Simulation summary

ωB97M-V with measured sublimation enthalpies predicts that the reaction NiCp(NO)(g) + 5 HCOOH(g) → Ni(s) + 10 CO(g) + 15/2 H2(g) + NO(g) (remark: this method missed its lab check) has an enthalpy change of the reaction at 298 K of 6.71 eV.

ωB97M-V with measured sublimation enthalpies and rev-vdW-DF2's formation energy of the solid gives the reaction MoH2Cp2(g) + Si2H6(g) → MoSi2(s) + 2 CpH(g) + 3 H2(g) (remark: this method missed its lab check) an enthalpy change of the reaction at 298 K of -2.29 eV.